* Cu<sub>3</sub>Al<sub>5</sub> [Pm], silver substituting for copper (AgCu) (next to 9 Al and 3 Cu), 16.7% Ag: DFT-PBE near-Fermi-level density of states (DOS, window half-width ≈ 0.4 eV) 0.332 states/eV per atom
* aluminium arsenide, (110) slab, about 12 Å thick, with Sb for the outermost As: DFT (LDA) electron affinity (EA) 4.5 eV
* InGaMgO4 [R3m], (11-20) surface, 6.7 Å film: DFT-PBEsol electron affinity (EA) 4.3 eV
* NaH [Fm-3m], (001) surface, 12.0 Å film: rSCAN ionization potential 4.5 eV
* WMoS3Te [P3m1], Cl substituting for S (site 1 of 3), 16.7% Cl: rSCAN (remark: doubtful) M<sub>tot</sub> per cell 0.101 μ_B, largest atomic spin magnetic moment 0.079 μ_B
* Al4N3F3 [C2], (100) surface, 8.2 Å film: HSE06@PBE calculated direct band gap 3.757 eV
* zirconium(III) nitride, (10-10) slab, about 8 Å thick, with As for the outermost N: DFT-PBEsol near-Fermi-level density of states (DOS, window half-width ≈ 0.2 eV) 0.490 states/eV per atom
* AgCu<sub>2</sub>Sn [Pmn2<sub>1</sub>], (100)-oriented surface, 6.7 Å film: DFT-PBEsol near-Fermi-level density of states (DOS, window half-width ≈ 0.2 eV) 0.383 states/eV per atom
* niobium monohydride [I4/mmm], (001)-oriented surface, 5.9 Å film: DFT-PBE near-Fermi-level density of states (DOS, window half-width ≈ 0.2 eV) 0.983 states/eV per atom
* Ni3Te2 [P21/m], (100) surface, 12.2 Å film: WC calculated E<sub>g</sub> 0.0 eV
* Pd2GeSi [Pmc21], (010) surface, 12.5 Å film: DFT-PBE calculated E<sub>g</sub> 0.0 eV
* Mo4S5SeTe2 [P3m1], Bi substituting for Mo (site 3 of 4), 25% Bi: DFT (LDA) (remark: doubtful) M<sub>tot</sub> per cell 0.136 μ_B, largest atomic spin magnetic moment 0.037 μ_B
* rock-salt rubidium hydride [Fm-3m], neutral hydrogen-site vacancy (VH), 32-atom cell: DFT-PBEsol mean radial shift ⟨Δr⟩ of the defect's first neighbours (negative if inward) 0.108 Å, maximum host-atom displacement 0.108 Å
* Al<sub>4</sub>PSbAs<sub>2</sub> [Pm]: DFT-PBEsol bulk modulus B 70 GPa
* ZnHgTe2 [R3m], (11-20) surface, 4.5 Å film: DFT-PBE mean nearest-neighbour distance 2.654 Å, geometric slab thickness excluding atomic radii 2.951 Å, minimum nearest-neighbour distance 2.596 Å
* HfZrGe<sub>2</sub>O<sub>8</sub> [Pm]: MACE-MPA-0 (machine-learned potential) G<sub>VRH</sub> 44.25 GPa, VRH Young's modulus 114.4 GPa, max. Γ phonon freq. (computed cell) 791.6 cm-1, Poisson's ratio (Voigt–Reuss–Hill average) 0.292, longitudinal wave velocity of the polycrystalline aggregate 4.839 km s⁻¹, aggregate shear-wave velocity V<sub>S</sub> 2.621 km s⁻¹